First-principles data

r2SCAN gives O4TiV (Aem2) (remark: the magnetic order is undecided) a largest atomic moment of 0.74 μB, a magnetisation of 0.17 T and a lead of parallel spins over the best other order of 0.0 meV per magnetic atom.
r2SCAN+U gives Mn2O6Ti (P4_2/mnm) a largest atomic moment of 2.53 μB, a magnetisation of 0.00 T and a lead of parallel spins over the best other order of -14 meV per magnetic atom.